Simulation summary

Task: estimate the r2SCAN+D3(BJ) result for HfTaS2Te2 (P3m1, no. 156).
Answer: density of states within about 0.4 eV of the Fermi level 0.425 states/eV per atom

Task: estimate the DFT (PBEsol) result for vanadium at the Pt position in Pt2B (P63/mmc, no. 194) (1 out of 16) (remark: doubtful).
Answer: density of states within about 0.4 eV of the Fermi level 0.547 states/eV per atom, net spin moment of the cell 2.245 μB and largest spin moment on one atom 1.657 μB

Task: estimate the r2SCAN+SOC result for a neutral S vacancy (3-fold site) in CaHf4S8 (R-3m) (26-atom cell).
Answer: density of states within about 0.4 eV of the Fermi level 0.406 states/eV per atom

Task: estimate the MGGAC result for Al at the Pt position in CaYPt2 (Fm-3m, no. 225) (1 out of 16).
Answer: density of states within about 0.4 eV of the Fermi level 0.461 states/eV per atom

Task: estimate the DFT-LDA result for Zr6N6Te2S (P-31m).
Answer: density of states within about 0.4 eV of the Fermi level 0.084 states/eV per atom

Q: What does MGGAC give for Ta at the Sc position in YScPd (P31m, no. 157) (1 out of 9)?
A: The density of states within about 0.4 eV of the Fermi level is 0.930 states/eV per atom.

Task: estimate the LAK result for MgPt2Al (I4/mmm).
Answer: density of states within about 0.4 eV of the Fermi level 0.262 states/eV per atom

Task: estimate the SOGGA result for Ti5S4 (I4/m).
Answer: density of states within about 0.4 eV of the Fermi level 0.755 states/eV per atom